DFT results

[r2SCAN+rVV10] SiO2 in the amorphous state, one CH4 molecule, at one cell's lowest site, centred 3.01 Å from the nearest atom of the undisturbed glass, closest contact H to O 2.68 Å, at rest (remark: a learned potential made the glass): 13th highest harmonic eigenfrequency of the guest with the glass immobilised = 130 cm^-1, 14th highest harmonic eigenfrequency of the guest with the glass immobilised = 70 cm^-1
[r2SCAN+rVV10] amorphous SiN:H network in which H makes up 20% of the atoms (Si44N62H26 cell), one Xe atom, at one cell's lowest site, centred 2.17 Å from the nearest atom of the undisturbed glass, closest contact Xe to H 2.53 Å, at rest (remark: the glass is a bond-switching model): largest harmonic wavenumber of the guest species with the host immobilized = 120 cm^-1, harmonic vibrational frequency of the guest's 2nd highest mode with the glass atoms frozen = 90 cm^-1, guest harm. vib. freq. (3rd highest, glass fixed) = 50 cm^-1
[r2SCAN+rVV10] amorphous Si40C44H60 (SiC:H, [H] = 42 at.%), one CO2 molecule, at one cell's lowest site, centred 2.15 Å from the nearest atom of the undisturbed glass, closest contact O to H 2.11 Å, at rest (remark: the glass is a bond-switching model; for the intact gas, which may also react with the glass): 7th highest harmonic eigenfrequency of the guest with the glass immobilised = 150 cm^-1, 8th highest harmonic eigenfrequency of the guest with the glass immobilised = 120 cm^-1, 9th highest harmonic eigenfrequency of the guest with the glass immobilised = 100 cm^-1
[r2SCAN+rVV10] amorphous hydrogenated carbon (a-C:H) containing 36 at.% hydrogen (C96H54 model), one Ar atom, at one cell's lowest site, centred 2.35 Å from the nearest atom of the undisturbed glass, closest contact Ar to H 2.44 Å, at rest (remark: the glass is a bond-switching model): largest harmonic wavenumber of the guest species with the host immobilized = 180 cm^-1, harmonic vibrational frequency of the guest's 2nd highest mode with the glass atoms frozen = 120 cm^-1, guest harm. vib. freq. (3rd highest, glass fixed) = 90 cm^-1
[r2SCAN+rVV10] amorphous SiO2 with one OH group per six Si atoms (Si36O75H6 model), one Xe atom, at one cell's bottleneck, centred 1.1 Å from the nearest atom of the undisturbed glass, closest contact Xe to H 2.69 Å, at the transition state (remark: the glass is a bond-switching model): largest harmonic wavenumber of the guest species with the host immobilized = 130 cm^-1, harmonic vibrational frequency of the guest's 2nd highest mode with the glass atoms frozen = 70 cm^-1
[r2SCAN+rVV10] Si22C22O33H66 model of organosilicate glass (SiCOH) with a methyl-to-silicon ratio of 1, one HCl molecule, at one cell's lowest site, centred 2.7 Å from the nearest atom of the undisturbed glass, closest contact H to O 1.80 Å, at rest (remark: the glass is a bond-switching model): largest harmonic wavenumber of the guest species with the host immobilized = 2490 cm^-1, harmonic vibrational frequency of the guest's 2nd highest mode with the glass atoms frozen = 630 cm^-1, guest harm. vib. freq. (3rd highest, glass fixed) = 470 cm^-1, 4th highest harmonic eigenfrequency of the guest with the glass immobilised = 110 cm^-1, 5th highest harmonic eigenfrequency of the guest with the glass immobilised = 60 cm^-1, 6th highest harmonic eigenfrequency of the guest with the glass immobilised = 40 cm^-1
[r2SCAN+rVV10] a-Si:H (10% H, H12Si108 cell), one CO molecule, at one cell's lowest site, centred 2.5 Å from the nearest atom of the undisturbed glass, closest contact O to H 2.53 Å, at rest (remark: a learned potential made the glass; for the intact gas, which may also react with the glass): largest harmonic wavenumber of the guest species with the host immobilized = 2150 cm^-1, harmonic vibrational frequency of the guest's 2nd highest mode with the glass atoms frozen = 140 cm^-1, guest harm. vib. freq. (3rd highest, glass fixed) = 120 cm^-1, 4th highest harmonic eigenfrequency of the guest with the glass immobilised = 120 cm^-1, 5th highest harmonic eigenfrequency of the guest with the glass immobilised = 80 cm^-1, 6th highest harmonic eigenfrequency of the guest with the glass immobilised = 60 cm^-1
[r2SCAN+rVV10] organosilicate glass (SiCOH) with one methyl group to three Si (modelled as Si30C10O55H30), one Cl2 molecule, at one cell's lowest site, centred 2.61 Å from the nearest atom of the undisturbed glass, closest contact Cl to H 2.73 Å, at rest (remark: the glass is a bond-switching model): largest harmonic wavenumber of the guest species with the host immobilized = 540 cm^-1, harmonic vibrational frequency of the guest's 2nd highest mode with the glass atoms frozen = 100 cm^-1, guest harm. vib. freq. (3rd highest, glass fixed) = 90 cm^-1, 4th highest harmonic eigenfrequency of the guest with the glass immobilised = 70 cm^-1, 5th highest harmonic eigenfrequency of the guest with the glass immobilised = 60 cm^-1, 6th highest harmonic eigenfrequency of the guest with the glass immobilised = 50 cm^-1
[r2SCAN+rVV10] amorphous Si2N2O, one H2 molecule, at one cell's bottleneck, in a ring of 5 Si, 4 N and 1 O atoms, centred 1.87 Å from the nearest atom of the undisturbed glass, closest contact H to N 1.93 Å, at the transition state (remark: a learned potential made the glass): largest harmonic wavenumber of the guest species with the host immobilized = 4350 cm^-1, harmonic vibrational frequency of the guest's 2nd highest mode with the glass atoms frozen = 1150 cm^-1, guest harm. vib. freq. (3rd highest, glass fixed) = 770 cm^-1, 4th highest harmonic eigenfrequency of the guest with the glass immobilised = 710 cm^-1, 5th highest harmonic eigenfrequency of the guest with the glass immobilised = 520 cm^-1
[r2SCAN+rVV10] sp²-bonded a-BN, one Xe atom, at one cell's lowest site, centred 3.12 Å from the nearest atom of the undisturbed glass, closest contact Xe to B 3.16 Å, at rest (remark: the glass is a bond-switching model): largest harmonic wavenumber of the guest species with the host immobilized = 90 cm^-1, harmonic vibrational frequency of the guest's 2nd highest mode with the glass atoms frozen = 70 cm^-1, guest harm. vib. freq. (3rd highest, glass fixed) = 30 cm^-1
[r2SCAN+rVV10] porous organosilicate glass (SiCOH) with two methyl groups to three Si (modelled as Si27C18O45H54), one Ne atom, at one cell's bottleneck, centred 2.72 Å from the nearest atom of the undisturbed glass, closest contact Ne to H 2.74 Å, at the transition state (remark: the glass is a bond-switching model; the top is approximate, as no saddle converged): largest harmonic wavenumber of the guest species with the host immobilized = 40 cm^-1
[r2SCAN+rVV10] a-SiCN:H with 39 at.% H (modeled as Si36N22C28H54), one NH3 molecule, at one cell's bottleneck, centred 1.88 Å from the nearest atom of the undisturbed glass, closest contact H to H 1.65 Å, at the transition state (remark: the glass is a bond-switching model; a lower path may be missing): largest harmonic wavenumber of the guest species with the host immobilized = 3600 cm^-1, harmonic vibrational frequency of the guest's 2nd highest mode with the glass atoms frozen = 3560 cm^-1, guest harm. vib. freq. (3rd highest, glass fixed) = 3390 cm^-1, 4th highest harmonic eigenfrequency of the guest with the glass immobilised = 1640 cm^-1, 5th highest harmonic eigenfrequency of the guest with the glass immobilised = 1630 cm^-1, 6th highest harmonic eigenfrequency of the guest with the glass immobilised = 1040 cm^-1
[r2SCAN+rVV10] Si4O5N2 in the amorphous state, one HF molecule, at one cell's lowest site, centred 2.57 Å from the nearest atom of the undisturbed glass, closest contact H to O 1.63 Å, at rest (remark: a learned potential made the glass; for the intact gas, which may also react with the glass): largest harmonic wavenumber of the guest species with the host immobilized = 3450 cm^-1, harmonic vibrational frequency of the guest's 2nd highest mode with the glass atoms frozen = 790 cm^-1, guest harm. vib. freq. (3rd highest, glass fixed) = 710 cm^-1, 4th highest harmonic eigenfrequency of the guest with the glass immobilised = 210 cm^-1, 5th highest harmonic eigenfrequency of the guest with the glass immobilised = 120 cm^-1, 6th highest harmonic eigenfrequency of the guest with the glass immobilised = 60 cm^-1
[r2SCAN+rVV10] amorphous Si-O-C network in which 9% of the atoms are C and none are H (model stoichiometry Si42C10O64), one H2 molecule, at one cell's lowest site, centred 3 Å from the nearest atom of the undisturbed glass, closest contacts H to O 2.71 Å and H to O 2.94 Å, at rest (remark: the glass is a bond-switching model): largest harmonic wavenumber of the guest species with the host immobilized = 4350 cm^-1, harmonic vibrational frequency of the guest's 2nd highest mode with the glass atoms frozen = 300 cm^-1, guest harm. vib. freq. (3rd highest, glass fixed) = 240 cm^-1, 4th highest harmonic eigenfrequency of the guest with the glass immobilised = 220 cm^-1, 5th highest harmonic eigenfrequency of the guest with the glass immobilised = 150 cm^-1, 6th highest harmonic eigenfrequency of the guest with the glass immobilised = 130 cm^-1
[r2SCAN+rVV10] Si28B6P4O75 glass (a borophosphosilicate with Si, B and P in the atomic proportions 14:3:2), one CH4 molecule, at one cell's bottleneck, in a ring of 5 Si, 1 B, 1 P and 7 O atoms, centred 1.93 Å from the nearest atom of the undisturbed glass, closest contact H to O 2.10 Å, at the transition state (remark: the glass is a bond-switching model): largest harmonic wavenumber of the guest species with the host immobilized = 3290 cm^-1, harmonic vibrational frequency of the guest's 2nd highest mode with the glass atoms frozen = 3280 cm^-1, guest harm. vib. freq. (3rd highest, glass fixed) = 3190 cm^-1, 4th highest harmonic eigenfrequency of the guest with the glass immobilised = 3080 cm^-1, 5th highest harmonic eigenfrequency of the guest with the glass immobilised = 1600 cm^-1, 6th highest harmonic eigenfrequency of the guest with the glass immobilised = 1570 cm^-1
[r2SCAN+rVV10] amorphous phosphosilicate with a 1:8 phosphorus-to-silicon atom ratio (represented by Si32P4O74), one CH4 molecule, at one cell's lowest site, centred 3.07 Å from the nearest atom of the undisturbed glass, closest contact H to O 2.73 Å, at rest (remark: the glass is a bond-switching model): 7th highest harmonic eigenfrequency of the guest with the glass immobilised = 1320 cm^-1, 8th highest harmonic eigenfrequency of the guest with the glass immobilised = 1310 cm^-1, 9th highest harmonic eigenfrequency of the guest with the glass immobilised = 1300 cm^-1, 10th highest harmonic eigenfrequency of the guest with the glass immobilised = 300 cm^-1, 11th highest harmonic eigenfrequency of the guest with the glass immobilised = 190 cm^-1, 12th highest harmonic eigenfrequency of the guest with the glass immobilised = 160 cm^-1